formula, case, functional, remark, result
bare Ru(0001), "reaction CoCp(CO)2 → Co(C5H5)(CO)* + CO* (CoCp(CO)2 = dicarbonyl(cyclopentadienyl)cobalt) at a full inhibitor layer of bis(dimethylamino)dimethylsilane (bound by SiMe2(NMe2)2 → SiC6H17N2* + ½ H2; 1.9 per nm²), 1.57 nm² cell, gas at 10 Pa", transition-state theory on r2SCAN+rVV10, "not checked against measurements; from a constrained structure, not a true saddle; the inhibitors move aside, over an unknown barrier; the rate leaves out the wait in a deeper state, so may be far too fast; the top may be a constrained point on the way into the layer; with estimated vibrations", "Arrhenius activation energy of the reaction from the adsorbed state at 250 °C 0.27 eV; log10(ν / s⁻¹) of the reaction out of the adsorbed state at 250 °C 12.1; lg(k/s⁻¹) for the reaction starting from the adsorbed state, 250 °C 9.4; log10(k_−1/s⁻¹) for the reverse step at 250 °C -11.3; log10 of the reaction probability at 250 °C -3.7"
methylated a-SiO2 (SiOCH model) with 2.8 Si-CH3 and 1.4 OH per nm², "reaction O-H* + SiH2(NEt2)2 → O-SiH2(NEt2)* + HNEt2 (SiH2(NEt2)2 = bis(diethylamino)silane), 1.45 nm² supercell, gas pressure 10 Pa", transition-state theory on r2SCAN+rVV10, this method missed its lab check on sticking probabilities; a higher saddle may lie on the way; one patch of a glass that a learned potential made; the slab may have a lower form, "Arrhenius activation energy of the reaction from the adsorbed state at 250 °C 0.48 eV; log10(ν / s⁻¹) of the reaction out of the adsorbed state at 250 °C 12.0; lg(k/s⁻¹) for the reaction starting from the adsorbed state, 250 °C 7.4; log10(k_−1/s⁻¹) for the reverse step at 250 °C 6.9; log10 of the reaction probability at 250 °C -3.2"
amorphous HfO2 film surface with an areal OH density of 6.7/nm², "reaction C3H9OSi* + H2O → C3H10OSi + OH* at a full inhibitor layer of (diethylamino)trimethylsilane (bound by SiMe3(NEt2) + H* → SiC3H9* + C4H11N; 2.5 per nm²), 1.19 nm² supercell, gas pressure 10 Pa", transition-state theory on ωB97M-V//r2SCAN+rVV10, r2SCAN+rVV10 missed its lab check on layers' densities and losses; one patch of a glass that a learned potential made, "Arrhenius activation energy of the reaction from the adsorbed state at 250 °C 0.72 eV; lg(k/s⁻¹) for the reaction starting from the adsorbed state, 250 °C 5.1; log10(k_−1/s⁻¹) for the reverse step at 250 °C 12.1; log10 of the reaction probability at 250 °C -4.5"
bare W(110) slab, "reaction SiMe2(nOct)(NMe2) → C12H28NSi* + H* (by C-H scission; SiMe2(nOct)(NMe2) = (dimethylamino)dimethyl(octyl)silane), 1.48 nm² supercell, gas pressure 10 Pa", transition-state theory on optB88-vdW//r2SCAN+rVV10, r2SCAN+rVV10 missed its lab check on sticking probabilities; crowded by its periodic images, "Arrhenius activation energy of the reaction from the adsorbed state at 250 °C 0.31 eV; lg(k/s⁻¹) for the reaction starting from the adsorbed state, 250 °C 9.3; log10(k_−1/s⁻¹) for the reverse step at 250 °C 3.2; log10 of the reaction probability at 250 °C 0.0"